{"formula": "transition state of the gas-phase ligand exchange MoCp2Cl2 + AlCl3 → MoCpCl3 + AlCpCl2", "case": "step 1 of 2 on the singlet surface", "xc": "ωB97X-D3(BJ)", "remark": "spin-contaminated", "magnitude of the imaginary vibrational frequency [cm⁻¹]": 86, "Hirshfeld group charge Q of the atoms originating from the first reactant [e]": 0.35}
{"formula": "the transition state of the gas-phase protolysis Pt(CH3O)2F4 + CH3OH → Pt(CH3O)3F3 + HF", "case": "triplet path", "xc": "ωB97X-D3(BJ)", "magnitude of the imaginary vibrational frequency [cm⁻¹]": 130, "Hirshfeld group charge Q of the atoms originating from the first reactant [e]": -0.27, "net spin population on the first reactant fragment": 1.00}
{"formula": "the transition state of the gas-phase ligand exchange ReCl5 + SiH2Cl2 → ReHCl4 + SiHCl3", "case": "triplet path", "xc": "ωB97X-D3(BJ)", "magnitude of the imaginary vibrational frequency [cm⁻¹]": 95, "internuclear distance R(Re–Si) of the additional bond between the two reactant fragments [Å]": 3.00, "Mayer bond order of the additional Re–Si bond between the two reactants": 0.21, "internuclear distance R(Cl–Si) of the additional bond between the two reactant fragments [Å]": 2.98, "Mayer bond order of the additional Cl–Si bond between the two reactants": 0.15, "Hirshfeld group charge Q of the atoms originating from the first reactant [e]": -0.03}
{"formula": "gas-phase transition state of RhCl(PF3)2 + N2O -> RhOCl(PF3)2 + N2 (O transfer)", "case": "triplet PES", "xc": "ωB97X-D3(BJ)", "magnitude of the imaginary vibrational frequency [cm⁻¹]": 659, "Hirshfeld group charge Q of the atoms originating from the first reactant [e]": 0.14, "net spin population on the first reactant fragment": 1.57}
{"formula": "transition structure for the gas-phase insertion reaction between Pt(CH3)2(CO)2 and SiF2 to give Pt(SiF2CH3)(CH3)(CO)2", "case": "singlet pathway", "xc": "ωB97X-D3(BJ)", "magnitude of the imaginary vibrational frequency [cm⁻¹]": 292, "Hirshfeld group charge Q of the atoms originating from the first reactant [e]": 0.10}
{"formula": "proton-transfer transition state of the gas-phase ligand exchange Ti(CH3)Cl3 + (CH3)2NNH2 → Ti(CH3N(CH3)NH)Cl3 + CH4", "case": "singlet pathway", "xc": "ωB97X-D3(BJ)", "magnitude of the imaginary vibrational frequency [cm⁻¹]": 1388, "internuclear distance R(Ti–H) of the additional bond between the two reactant fragments [Å]": 1.99, "Mayer bond order of the additional Ti–H bond between the two reactants": 0.17, "Hirshfeld group charge Q of the atoms originating from the first reactant [e]": -0.35}
{"formula": "transition state of the gas-phase ligand exchange Mo(CH2CHCH2)Cp(CO)2 + AlI3 → MoCpI(CO)2 + Al(CH2CHCH2)I2", "case": "step 1 of 2 on the singlet surface", "xc": "ωB97X-D3(BJ)", "magnitude of the imaginary vibrational frequency [cm⁻¹]": 92, "Hirshfeld group charge Q of the atoms originating from the first reactant [e]": 0.41}
{"formula": "the transition state of the gas-phase protolysis AlCl3 + PH3 → Al(PH2)Cl2 + HCl", "case": "singlet path", "xc": "ωB97X-D3(BJ)", "magnitude of the imaginary vibrational frequency [cm⁻¹]": 602, "Hirshfeld group charge Q of the atoms originating from the first reactant [e]": -0.10}
{"formula": "saddle point for the gas-phase Si(CH3)(NH2)3 + NH3 → Si(NH2)4 + CH4 protonolysis reaction", "case": "singlet pathway", "xc": "ωB97X-D3(BJ)", "magnitude of the imaginary vibrational frequency [cm⁻¹]": 1067, "internuclear distance R(Si–H) of the additional bond between the two reactant fragments [Å]": 1.98, "Mayer bond order of the additional Si–H bond between the two reactants": 0.14, "Hirshfeld group charge Q of the atoms originating from the first reactant [e]": -0.20}
{"formula": "transition state of the gas-phase protolysis TaH3Cp2 + HBr → TaH2Cp2Br + H2", "case": "singlet pathway", "xc": "ωB97X-D3(BJ)", "magnitude of the imaginary vibrational frequency [cm⁻¹]": 493, "internuclear distance R(Ta–H) of the additional bond between the two reactant fragments [Å]": 2.62, "Mayer bond order of the additional Ta–H bond between the two reactants": 0.14, "Hirshfeld group charge Q of the atoms originating from the first reactant [e]": 0.51}
{"formula": "transition state of the gas-phase oxidative addition Rh(C2H4)2(acac) + HF → RhH(C2H4)2(acac)F", "case": "singlet path; acac: acetylacetonate", "xc": "ωB97X-D3(BJ)", "magnitude of the imaginary vibrational frequency [cm⁻¹]": 1039, "Hirshfeld group charge Q of the atoms originating from the first reactant [e]": 0.27}
{"formula": "transition state of the gas-phase protolysis Cu(P(CH3)3)Cp + CH3OH → Cu(P(CH3)3)(CH3O) + CpH", "case": "singlet pathway", "xc": "ωB97X-D3(BJ)", "magnitude of the imaginary vibrational frequency [cm⁻¹]": 762, "Hirshfeld group charge Q of the atoms originating from the first reactant [e]": 0.24}
{"formula": "transition state of the gas-phase ligand exchange Sb(N(CH3)2)3 + BH3 → SbH(N(CH3)2)2 + BH2N(CH3)2", "case": "singlet pathway", "xc": "ωB97X-D3(BJ)", "magnitude of the imaginary vibrational frequency [cm⁻¹]": 107, "internuclear distance R(Sb–B) of the additional bond between the two reactant fragments [Å]": 2.70, "Mayer bond order of the additional Sb–B bond between the two reactants": 0.23, "Hirshfeld group charge Q of the atoms originating from the first reactant [e]": 0.18}
{"formula": "the transition state of the gas-phase abstraction Pt(CH3)2(cod) + Br → Pt(cyclo[CH2CH2CHCHCH2CHCHCH])(CH3)2 + HBr", "case": "doublet path; cod: 1,5-cyclooctadiene", "xc": "ωB97X-D3(BJ)", "magnitude of the imaginary vibrational frequency [cm⁻¹]": 902, "Hirshfeld group charge Q of the atoms originating from the first reactant [e]": 0.21, "net spin population on the first reactant fragment": 0.70}
{"formula": "the transition state of the gas-phase abstraction Sn(CH3)4 + OH → Sn(CH2)(CH3)3 + H2O", "case": "doublet path", "xc": "ωB97X-D3(BJ)", "magnitude of the imaginary vibrational frequency [cm⁻¹]": 519, "Hirshfeld group charge Q of the atoms originating from the first reactant [e]": 0.09, "net spin population on the first reactant fragment": 0.35}
{"formula": "TS2 (Hf(OH)3-OHf(OH)3 + H3PO4, Hf–O cleavage, HfO2 cluster model, aq.)", "case": "3 further explicit waters, etchant at 1 mol/L, a path on which the metal first binds the new group; at this point: Hf-O breaks", "xc": "B3LYP-D4/C-PCM", "magnitude of the imaginary vibrational frequency [cm⁻¹]": 76}